First-principles data

compound; system; functional; remark; result
α-cristobalite SiO2(101) with 4.9 single silanols per nm²; "C atom (bonded to 3 H and C; one of 6 alike) of intact adsorbed La(iPrCp)3, coverage 0.61 per nm²"; HSE06 ΔSCF on r²SCAN+rVV10 geometries; not checked against measurements; core-level C 1s binding-energy shift (relative to C bonded to 3 H and C in gaseous La(iPrCp)3, 1.52 Å from its heavy neighbour) -0.44 eV
Ru(0001)-(2×2) with 0.25 ML of O in hcp sites; C atom (bonded to 3 H and C) of intact adsorbed Si(nPr)Cl3, surface coverage 0.99 nm⁻²; PBEsol ΔSCF on r²SCAN+rVV10 geometries; "not checked against measurements; at best metastable, as a reacted form is lower"; core-level C 1s binding-energy shift (relative to C bonded to 3 H and C in gaseous Si(nPr)Cl3, after adding the adsorbate-free surface's work function) -1.38 eV
clean (0001) face of Al2O3 in the alpha phase; "C atom (bonded to H and 2 C; one of 5 alike) of intact adsorbed MgCp2, surface coverage 0.73 nm⁻²"; HSE06 ΔSCF on r²SCAN+rVV10 geometries; "not checked against measurements; partly dissociated, with a bond stretched by over 18%"; chemical shift of the C 1s binding energy against C with H, 2 C and Mg neighbours in magnesocene vapour -1.07 eV